Simulation summary

When intermetallic Cu6ZnSn in #2 is calculated with r2SCAN, the theoretical energy gap is 0.00 eV.
When Hf2Nb2Fe4Ge3Si4 in #139 is calculated with r2SCAN, the theoretical energy gap is 0.00 eV.